DFT results

compound; space group; case; functional; change in volume [%]
Co1 Pd1; R-3m; at 1.5 GPa; GGA-PBEsol; -0.687
Bi2 K1 Li1 O6; R32; at 6 GPa; GGA-PBEsol; -5.206
Zn5Sn; R32; at 5 GPa; GGA-PBE; -7.975
Co3 Ni1 Si4; R3; at 12 GPa; GGA-PBE; -4.899
As3 Cd4 Cu1; P-6m2; at 3 GPa; GGA-PBEsol; -5.416
I1 Mg1 P1 Zn1; P3m1; at 4 GPa; GGA-PBEsol; -10.47
beta′-NbRu; -; at 5 GPa; GGA-PBEsol; -1.859
Ga1 O4 Sr1 Y1; I4mm; at 16 GPa; GGA-PBE; -8.880
Ba2 O6 Pb1 Ti1; P4/mmm; at 7.5 GPa; GGA-PBE; -5.147
Al1 In4 N6 Sc1; P3m1; at 15 GPa; GGA-PBEsol; -8.178
Re1 Se4 Ti1; P-6m2; at 1 GPa; PBE+D3(BJ); -2.009
Pb1 Sb2 Si1; R3m; at 4 GPa; rev-vdW-DF2; -20.34
C1 Si1 Ta1 Zr1; R3m; at 9 GPa; GGA-PBE; -4.600
Bi1 In3 Ni8; P-6m2; at 6 GPa; GGA-PBE; -4.110
Al1 Be1; P-6m2; at 8 GPa; DFT-LDA; -6.826
Pb2HgSe3; P-3m1; at 3 GPa; GGA-PBE; -5.179